DFT results

r²SCAN ΔSCF predicts that an In atom (with a share of the trapped electrons; neighbours O at 2.08, 2.22 and 2.28 Å; nearest metal Zn at 2.75 Å; 3.24 Å from the defect) at interstitial H (charge -1; as a hydroxyl; nearest metals Zn at 2.5 Å, Zn at 2.6 Å, Ga at 2.7 Å, Zn at 2.8 Å and Ga at 3.2 Å) in amorphous InGaZnO4 cooled from the melt at 3 K/ps (remark: not checked against measurements; a learned potential made the glass; metals trap two of the electrons, and in HSE06 such forms are almost never as stable as charge +1; includes a lasting rearrangement of the glass; without the cell's charged background, about 0.2 eV higher per unit of positive charge) has a core-level In 3d binding-energy shift (relative to its element's mean in the defect-free film) of -0.22 eV.